- Cl on O's site in amorphous Ga-Zn oxide (Ga:Zn = 5:1), at an O site originally bonded to Ga at 1.84 Å, Ga at 1.92 Å, Ga at 1.96 Å: DD-PBE0 (remark: a learned potential made the glass; not checked against measurements; one site in one model) Fermi level, counted upwards from the conduction band minimum, at which the ion takes two electrons and parts into a neutral O vacancy and a distant ion (charge +1) -0.37 eV